Computed values

BEEF-vdW gives N_{i} in Pt3Ag2 [R-3m] an Eb of one added N atom of -1.77 eV, a volume occupied by a single inserted N atom of 12.7 Å3 and a change in total cell magnetisation on addition of one nitrogen atom of 0.00 μB.

r2SCAN+U gives Li5Mn6O12 [P1] a bulk modulus of 103 GPa.